First-principles data

Within DFT-PBEsol, Pt6MgAl (Fm-3m) is found to have a formation energy from the elements of -0.64 eV/atom.
CdZn2SSe2 (Cm) (+3% uniaxial strain along [100], other dimensions held) was studied in DFT (r2SCAN) (remark: without LO-TO splitting), where its highest-frequency Γ mode without LO–TO splitting equals 279 1/cm.
Within DFT (r2SCAN), NbPtGe (P63mc) is found to have a volume of 16.3 Å³/atom.
Within hybrid DFT (HSE06), TiNiZnIn (F-43m) is found to have a calculated bandgap of 0.00 eV.
SbSe2 (C2/m) was studied in rev-vdW-DF2, where its formation energy from the elements equals -0.18 eV/atom.
half-Heusler ZrNiGe (F-43m) (+3% biaxial strain in the (001) plane) was studied in DFT (r2SCAN) (remark: without LO-TO splitting), where its highest-frequency Γ mode without LO–TO splitting equals 243 1/cm.
ordered RbCd0.5Zn0.5F3 (Fm-3m) was studied in MS2, where its formation energy from the elements equals -2.41 eV/atom.
Within DFT (r2SCAN), RbKPdH2 (I4mm) is found to have an effective mass of electrons of 0.35 mₑ.